1. NbV₂B₄(011) surface (space group Immm), terminated by B over B and V: r2SCAN tensile surface stress τ averaged over in-plane directions 1.1 N/m